Computed values

Crystal; Case; Theory; Remark; Result
NiSi thermal ALD with an AB sequence of Ni(Me-amd)2 and SiH2I2 on Ni/Si-terminated NiSi(010) (axes b < a < c); doses: 10 Pa for 2 s then 100 Pa for 10 s, with 5 s purges, Me-amd: N,N'-dimethylacetamidinate; a mean-field microkinetic model on RPBE//rev-vdW-DF2 (worse than guessing on published processes); "this model missed its lab check; may include a sideways shift of the top layer, which this method favours; growth from the precursor alone may be false; the precursor already loosens a ligand as it lands; the model has no sink for the precursor's carbon, so any that stays limits growth; some by-products' volatility is assumed; saturation is unsure, as dense layers rebuild the surface; no growth of NiSi, with solid Si3N4 favoured; that may be false, as this functional puts deposition too far uphill"; "net per-cycle Ni growth at 100 °C 0.056 atoms/nm²; net per-cycle Si growth at 100 °C 0.028 atoms/nm²"
atomic layer deposition (thermal) of nickel on Ni(111) from Ni(tmeda)Cl2 and then H2O; doses: 10 Pa for 2 s then 100 Pa for 10 s, with 5 s purges, tmeda: tetramethylethylenediamine; a mean-field microkinetic model on optB88-vdW//rev-vdW-DF2 (worse than guessing on published processes); "this model missed its lab check; the model has no sink for the precursor's carbon, so any that stays limits growth; no growth of Ni; that may be false, as this functional puts deposition too far uphill"; net per-cycle Ni growth at 100 °C 0.00 atoms/nm²